Simulation summary

compound, symmetry, system, measured, theory, remark, result
RhSi₂, Fm-3m, -, -, PET-OMat-S (machine-learned potential), -, aggregate compressional wave velocity VP 5.539 km/s; transverse acoustic velocity vT in polycrystalline form 1.565 km/s; Debye temperature from elastic constants 214.1 K
chalcopyrite CGSe, -, -, bulk modulus = 71 GPa (chalcopyrite), PET-OMAD-S (machine-learned potential), -, bulk modulus B 67 GPa
ordered MgSe₀.₆₂₅S₀.₃₇₅, I4/mmm, -, -, PET-OMAD-S+D3(BJ) (machine-learned potential), -, mean atomic volume 18.4 Å^3/atom
B₃CNi₈, P422, -, -, r²SCAN, -, softest optical mode frequency at q = 0 (negative if unstable) -83.60 cm⁻¹
NbSc₄Te₄, C2/m, -, -, r²SCAN, -, formation energy -0.99 eV/atom
CaPb₂SnTe₄, P4/mmm, +2.4% biaxial strain in the (001) plane, -, GGA-PBEsol, -, softest optical mode frequency at q = 0 (negative if unstable) -36.14 cm⁻¹
Al3N2P, I-4m2, -, -, GGA-PBEsol, doubtful: the gap is so narrow that the bands may be crossed or inverted, calculated energy band gap 0.09 eV
A15 trimolybdenum silicide, Pm-3n, -, -, r²SCAN, -, softest optical mode frequency at q = 0 (negative if unstable) 147.4 cm⁻¹